DFT results

Compound & Symmetry & Case & Functional & Remark & Result \\
\hline
Mg2Sn2GeO8 & C2/m & Sb substituting for Sn, 1 in 4 & HSE06 hybrid DFT & - & substitution energy 2.38 eV \\
C1 Nb1 Ru1 Zr1 & P$\bar{6}$m2 & (11$\bar{2}$0) face, thickness t = 6.2 Å & HSE12s & doubtful: it includes the strain energy of another functional's geometry & surface energy 2.30 J/m² \\
Ag1 Au1 Ca2 & Fm$\bar{3}$m & neutral vacant Ag site, 32-atom supercell, referenced to the pure elements & r2SCAN meta-GGA & - & formation energy 0.48 eV \\
Cs2AgFeCl6 & Fm-3m & - & MACE-MPA-0 (machine-learned potential) & not the ground state & bulk modulus 24 GPa \\
O9 Te4 & R$\bar{3}$ & substitutional Br impurity at the Te site (6-fold site), 1 of 8 replaced & r2SCAN+rVV10 & - & net spin moment of the cell 0.999 μB; largest spin moment on one atom 0.159 μB \\
ordered Sn$_{0.25}$Ge$_{0.75}$ & I$\bar{4}$2d & (110) face, 10.4 Å thick hydrogen-passivated film & r2SCAN+D3(BJ)+SOC & - & electron affinity 3.64 eV \\
In1 Pd2 Zn1 & Fm$\bar{3}$m & (110) face, thickness t = 11.1 Å & DFT (PBEsol) & - & surface energy 1.14 J/m² \\
Sc2Zn2O5 & P-3m1 & (10-10) surface, 5.5 Å film & rigid-ion Morse (force field) & - & surface energy 0.97 J/m² \\
Ag3 Bi1 Te4 & C2/m & substitutional P impurity at the Te site (next to 4 Ag and 2 Bi), 1 of 12 replaced & HSE06 hybrid DFT & - & density of states within about 0.4 eV of the Fermi level 0.384 states/eV per atom \\
As2 Ga4 P1 Sb1 & I$\bar{4}$ & - & PET-OMat-S (machine-learned potential) & - & shear modulus (Hill average) 38.24 GPa; Young's modulus (Hill average) 93.98 GPa; elastic constant C11 94.51 GPa; elastic constant C12 40.25 GPa; elastic constant C13 39.40 GPa; elastic constant C33 93.04 GPa \\
Cl3 Cu1 Rb1 & I4/mmm & neutral vacant Cl site (6-fold site), 40-atom supercell, referenced to the pure elements & DFT (PBEsol) & - & formation energy 1.01 eV \\
Cu1 Pt2 & Pnma & (001) face, thickness t = 8.1 Å & PET-OMAD-S (machine-learned potential) & - & surface energy 1.89 J/m² \\